DFT results

Q: What does ωB97M-V//ωB97X-D3(BJ) give for the gas-phase proton-transfer reaction SiH₃N(CH₃)₂ + PH₃ → CH₃N(CH₃)SiH₂PH₂ + H₂?
A: The Eckart tunneling factor at the highest transition state (100 °C) is 2.9, the Eckart tunneling factor at the highest transition state (200 °C) is 1.8, the Eckart tunneling factor at the highest transition state (300 °C) is 1.5 and the Eckart tunneling factor at the highest transition state (400 °C) is 1.3.

Q: What does r²SCAN molecular dynamics give for one impact of a neutral 15 eV Ar atom on a-Si₃N₄ with F and NH (rearranged structure) (incident along the normal, aimed at a point 0.1 Å from the middle of the widest gap between the top atoms, on a line that passes 0.24 Å from H 1.7 Å below the top and 0.37 Å from N 2.5 Å below the top, slab at 0 K) (remark: the total energy wasn't well conserved; one trajectory, not a mean; a learned potential made the glass)?
A: The kinetic energy of the atoms that stay (at the run's end, after 314 fs) is 2.98 eV, the gain in potential energy (at the run's end, after 314 fs) is 3.27 eV and the energy carried off by the damping that stands for the surrounding solid (at the run's end, after 314 fs) is 7.76 eV.

Task: estimate the HISS result for a Si dangling bond (backed by three Si) with added O near the interface of Si2N2O on Si(001) (1.0 Å into the Si from interface 2) (remark: one site in one model; the site was built around H, so may be tight; a lower structure may be missing; the passivant also bonds to other atoms; not checked against measurements).
Answer: binding energy (positive if bound) relative to a free O atom (charge -1 before and after) 6.87 eV, binding energy (positive if bound) relative to a free O atom (Fermi level at the VBM of Si) 5.52 eV, binding energy (positive if bound) relative to a free O atom (Fermi level at mid-gap of Si) 6.31 eV and binding energy (positive if bound) relative to a free O atom (Fermi level at the CBM of Si) 6.87 eV

Task: estimate the BEEF-vdW on rescaled rev-vdW-DF2 geometries result for the hexagonal MoSi₂(10-11) surface (Si-terminated) containing one Br-on-Mo point defect at a depth of 1.2 Å (Br relaxes off the site) (remark: the same calculation in rev-vdW-DF2 missed its lab check on pure metals; metastable, as the impurity lies lower away from the site).
Answer: substitution energy (Br taken from gaseous HBr minus ½ H2, Mo returned to solid Mo) 1.39 eV